Simulation summary

Formula  Symmetry  System  Theory  Remark  Electron affinity [eV]
2H-aluminum phosphide(101̄0) surface  -  16.7 Å film  AM05  -  3.8
orthorhombic barium bromide(001) surface  -  9.9 Å film  PBE0@PBE  -  1.4
Si₂CGe(100) surface  Pmn2₁  8.6 Å film  WC  -  4.4
ordered Sn₀.₅Ge₀.₅SSe  Pm  nanosheet, 1 layer  PBE+D3(BJ)  doubtful  5.7